We ran HSE on F on N's site with added H near the interface of Al2O3 on GaN(0001) (0.4 Å into the GaN from interface 1, the Ga face, (0001), of GaN against Al2O3) (remark: one site in one model; this method missed its lab check) and found that its Et − Ev (+3/+1), GaN is 1.63 eV. When the recoil ejection of Br from the surface of initially clean Ge(100)-p(2×2) (asymmetric dimers) with 4.7 HBr/nm² added (bromine at the very top of the slab, attached through 1 Br–Ge bond, recoiling perpendicularly outward, 0 K, 1.28 nm² cell) is calculated with r²SCAN, the bromine–germanium bond length to the surface before the kick is 2.33 Å and the initial Bader charge of the Br recoil atom is -0.43 e. When the gas-phase dissociative electron attachment e⁻ + PtF5 → PtF4 + F⁻ is calculated with CCSD(T)//ωB97X-D3(BJ) (remark: not checked against measurements), the thermochemical threshold Eth(0 K) is -2.03 eV. We ran r2SCAN+rVV10 on a near-interface C dangling bond with three Si back-bonds at SiO2 on both polar faces of 4H-SiC, in model 2 (0.8 Å into the 4H-SiC from interface 2, the C face, (000-1), of 4H-SiC against SiO2, total charge 0, reaction: C• + H2 → C-H + H) (remark: one path at one site in one model; the start is hardly a minimum; the same calculation in HSE06 missed its lab check) and found that its energy of the initial state with respect to the neutral dangling bond plus free H2 is 0.77 eV. We ran r2SCAN+rVV10 on vanadium substituting for aluminum in ordered In0.75Al0.25As in No. 215 (ordered phase of the alloy) and found that its unpaired-electron count n_unp at a net charge of +1 is 1, its unpaired-electron count n_unp at a net charge of 0 is 2, its on-site magnetic moment of V in the +1 charge state, integrated over the PAW sphere is 1.34 μ_B and its on-site magnetic moment of V in the 0 charge state, integrated over the PAW sphere is 1.94 μ_B. When Co_i in amorphous Ta3N5 (charge +3, Fermi level at the gap centre, ⟨lowest-energy site⟩ averaged over the simulation cells) is calculated with r²SCAN (remark: not checked against measurements; a learned potential made the glass; the glass settled further in some cells), the E_sol (ref. bulk Co) is -0.70 eV and the solution energy with a gas-phase Co atom as reference is -5.33 eV. We ran r2SCAN-D4//ωB97X-D3(BJ) on the product complex of the gas-phase protolysis InCp + CH3SH → In(CH3S) + CpH (singlet spin state) (remark: not checked against measurements) and found that its enthalpy relative to the separated reactants at 298 K is 19.0 kJ mol⁻¹. When MoO2F2* dissociation to MoOF2* + O* on Si/Mo(110) with 10.7 Si atoms/nm² (periodic surface cell of 1.12 square nanometres) is calculated with rev-vdW-DF2 (remark: this method missed its lab check on clean surfaces' barriers; the surface itself rearranges; an adsorbed state may be short-lived; the barrier may be too high, as the path starts above the reactants' lowest state), the energy barrier for the surface reaction from the adsorbed initial state is 1.12 eV. We ran r²SCAN on an O atom (bonded to 1 Ga and 2 Zn; 3.69 Å from the defect) at an O vacancy (charge 0; the missing O was bonded to 1 In, 1 Ga and 1 Zn; nearest metals Ga at 1.7 Å, Zn at 1.7 Å, In at 2.2 Å, In at 3.0 Å and Zn at 3.3 Å) in a-InGaZnO (In:Ga:Zn = 2:1:3) (remark: such values missed their lab check; a learned potential made the glass) and found that its ¹⁷O quadrupolar coupling constant C_Q is 4.83 MHz and its EFG asymmetry parameter η is 0.62. When an isolated Mn adatom on Ti(0001) under 3% biaxial compressive strain is calculated with transition-state theory on RPBE with PBEsol's prefactor (remark: not checked against measurements; the adatom is metastable, as it's lower once it enters or rearranges the surface; probably depends on the cell's size; functionals disagree on its spin; the clean slab's structure differs between functionals; only a scale, as the barrier is under 3 kT), the per-path rate constant for hopping in the lowest-barrier direction at 25 °C is 4e+12 s⁻¹, the per-path rate constant for hopping in the lowest-barrier direction at 100 °C is 4.3e+12 s⁻¹, the per-path rate constant for hopping in the lowest-barrier direction at 250 °C is 4.6e+12 s⁻¹ and the per-path rate constant for hopping in the lowest-barrier direction at 400 °C is 4.9e+12 s⁻¹. We ran r2SCAN+rVV10 on the band of the symmetric Si-C stretch of CH3 bonded to Si (mixed with the symmetric Si-O stretch of O bonded to two Si; one mode per cell) at the reacting site after the step O-H* + SiMe3(NMe2) → O-SiMe3* + HNMe2 on alpha-quartz SiO2(0001) carrying 9.7 geminal silanols per square nanometre (slab model with a cell area of 1.4 nm²) (remark: such values missed their lab check in r2SCAN+rVV10; the product may have lower forms; less sure, as it couples to atoms that were held) and found that its ν̃_harm is 602 cm⁻¹ and its vibrational wavenumber in the harmonic approximation with hydrogen exchanged for deuterium is 545 cm⁻¹. When the reaction SiH3CH3* → CH3* + SiH3* on Si-terminated MnP-type RhSi(011) (axes b < a < c) precovered with 4.4 CH2CHCH2 per nm² (1.58 nm² cell) is calculated with rev-vdW-DF2 (remark: this method missed its lab check on clean surfaces' barriers; the barrier may be too high, as the path starts above the reactants' lowest state; the layer rearranges into a higher form than its reference, and a lower one may exist; it binds differently on the clean surface), the transition-state energy relative to that on the clean surface, both referenced to the gas phase is 2.47 eV. We ran HSE06 on r2SCAN geometries on Ge on P's site at the B core of the 30° Shockley partial in boron phosphide in No. 216 (Burgers vector 1/6⟨112⟩, line along ⟨110⟩, glide plane (111), core structure: glide set, with its core atoms paired along the line, one defect per 12.8 Å of line) (remark: the same calculation in r2SCAN missed its lab check in Si; includes the potential of a charged line, which depends on the cell) and found that its dislocation binding energy for a Fermi level 0.16 eV above the valence band maximum, positive if attractive is 0.60 eV and its dislocation binding energy for a Fermi level 1.69 eV above the valence band maximum, positive if attractive is 0.16 eV. We ran harmonic transition-state theory on rev-vdW-DF2 on the reaction Co(EtCp)2* → Co(EtCp)* + (EtCp)* on Co/Si-terminated CoSi2(110) (remark: this method missed its lab check on barriers; DFT didn't follow the whole path) and found that its log₁₀ of the forward rate constant kf (s⁻¹) at 200 °C is -6.1, its log₁₀ of the forward rate constant kf (s⁻¹) at 300 °C is -2.8, its log₁₀ of the forward rate constant kf (s⁻¹) at 400 °C is -0.4, its 300 °C reverse rate constant per site at unit coverages, log10(k/s⁻¹) is -16.9 and its log10 of the probability of reaction per surface impingement from the gas at 300 °C is -7.4. We ran DD-r2SCAN on the iron-vacancy pair (Fe_Ga–V_N) in gallium nitride (M_tot = 4 μ_B at q = 0, M_tot = 3 μ_B at q = -1) (remark: a real capture probably passes through an excited state; such barriers missed their lab check, and real ones can be far lower) and found that its classical e⁻ capture barrier (CCD curve crossing, q_initial = 0) is 0.00 eV, its Marcus-theory energy barrier to electron capture, initial charge 0 is 0.00 eV, its classical hole-capture energy barrier from the crossing of the configuration-coordinate curves, initial charge -1 is 1.49 eV and its hole capture barrier from Marcus theory (initial charge state -1) is 1.05 eV. When the scandium-carbon pair (Sc_Si–C_i) in 4H-silicon carbide (4H polytype, charge +1, on the Si site with 4 C at 1.88 to 1.89 Å and the C site with 4 Si at 1.89 Å, atom: C with 1 C at 1.26 Å, 1 Si at 1.82 Å and 1 Sc at 2.23 Å, part of the defect) is calculated with HSE06 ΔSCF on r2SCAN geometries (remark: such values missed their lab check), the C 1s core-level binding energy shift relative to the average over C sites in the perfect crystal is 1.92 eV.